DFT results

compound & symmetry & functional & result \\
\hline
VOF & P21 & r2SCAN+U & electron density of states mass 4.6 m_e; effective density of conduction states at 300 K 2.5e+20 per cm³; distance to the next conduction band of its spin 0.02 eV; distance to the conduction bottom of the other spin 1.49 eV; hole mass 5.4 m_e; hole density of states mass 4.0 m_e \\
Sc2PdAl & Fm-3m & DFT (r2SCAN) & interband ε2 (3 eV) 9.3; interband ε2 (5 eV) 12 \\
CaAg$_4$Al & Cmmm, #65 & DFT (r2SCAN) & formation energy -0.22 eV/atom \\
La$_7$GdO$_{12}$ & I2$_1$2$_1$2$_1$, #24 & DFT (r2SCAN) & shear modulus 43.9 GPa; Young's modulus 118 GPa; Poisson ratio 0.34; density 6.08 g/cm³; hydrostatic bulk modulus 121 GPa; universal anisotropy index 0.17 \\
HfZrSeS$_5$ & Pm, #6 & r2SCAN+rVV10 & electron mass (at 2° from a) 0.32 m_e; electron mass (along b) 0.50 m_e; electron mass (at 2° from the normal to the ab plane) 4.4 m_e \\
CaPdTe & P63/mmc & DFT (r2SCAN) & formation energy -1.21 eV/atom \\
Ti$_3$Nb$_2$Co$_2$ & C2/m, #12 & DFT (r2SCAN) & states at the Fermi level per eV per atom of its element (Ti 3d) 0.60; states at the Fermi level per eV per atom of its element (Nb 4d) 0.56; states at the Fermi level per eV per atom of its element (Co 3d) 0.33 \\
Li2TiV3O8 & R-3m & r2SCAN+U & plasma frequency 0.50 eV; rms Fermi velocity 1.29 ×10⁵ m/s; resistivity times mean free path 270 ×10⁻¹⁶ Ω m²; lowest plasma frequency 0.45 eV; highest plasma frequency 0.52 eV; resistivity times mean free path along best axis 261 ×10⁻¹⁶ Ω m² \\